Calculated properties

Calculations on the reaction MoCl5* + SiCl3* → MoCl4* + SiCl4* on Si-terminated hexagonal MoSi2(10-11) with harmonic transition-state theory on RPBE//rev-vdW-DF2 (remark: the surface itself rearranges; further bonds break past the saddle) yield a 200 °C forward rate constant per site at unit coverages, log10(k/s⁻¹) of 1.6, a 300 °C forward rate constant per site at unit coverages, log10(k/s⁻¹) of 3.6, a 400 °C forward rate constant per site at unit coverages, log10(k/s⁻¹) of 5.0 and a log10 of the reverse rate constant in s⁻¹ at 300 °C, per site at unit coverages of -1.1.